Cu (Fm-3m), ordered alloy with W on 1 of 16 Cu sites, neutral Cu15W cell of symmetry Im-3m, in tension along [110], other stresses relaxed; PBEsol (remark: not checked against measurements; earlier instabilities weren't tested); ideal tensile strength (first peak of the true stress) 4.98 GPa; engineering tensile strain at the peak stress 7.0 %; change in the ideal tensile strength from the pure host's -12.1 %
a perfect crystal of C11b MoSi2, pulled normal to (101) at 0 K with the lateral lattice held and no shear, in its smallest cell, which allows no slip; r2SCAN (remark: not checked against measurements); ideal tensile strength (the highest normal stress) 43.7 GPa
ideal fcc Ag crystal, tensile strain along the normal of (111), 0 K, laterally clamped with no shear, minimum cell that admits no slip; RPBE (remark: not checked against measurements); ideal tensile strength (the highest normal stress) 9.3 GPa
titanium(III) nitride (TiN) (Fm-3m), ordered alloy with Cl on 1 of 8 N sites, neutral Ti8N7Cl cell of symmetry Fm-3m, in tension along [100], other stresses relaxed; RPBE (remark: not checked against measurements; earlier instabilities weren't tested; the pure host has one before its peak); ideal tensile strength (first peak of the true stress) 21.4 GPa; engineering tensile strain at the peak stress 15 %; change in the ideal tensile strength from the pure host's -19.2 %
disilicon dinitride oxide (Si<sub>2</sub>N<sub>2</sub>O) (Cmc2<sub>1</sub>), sinoite structure, axes c < b < a, uniaxial tension along [010], other stresses relaxed; RPBE (remark: the same calculation in r2SCAN missed its lab check); ideal tensile strength (first peak of the true stress) 45.9 GPa
indium monophosphide (InP) (F-43m), ordered alloy with Te on 1 of 8 P sites, electrically neutral F-43m cell of In<sub>8</sub>P<sub>7</sub>Te, tensile test along [111], fully relaxed apart from the imposed strain; r2SCAN (remark: not checked against measurements; earlier instabilities weren't tested); ideal tensile strength (first peak of the true stress) 9.76 GPa; engineering tensile strain at the peak stress 16.7 %; change in the ideal tensile strength from the pure host's -22.5 %